Within r2SCAN, arsenopyrite-type RhP2 (P21/c) is found to have a calculated min. direct gap of 0.840 eV.

Measurements on bulk Al2O3 (α, R-3c) find a band gap of 8.8 eV (300 K). the theta-Al2O3(001) surface (10.9 Å thick film) was studied in PBEsol, where its calculated min. direct gap equals 2.787 eV.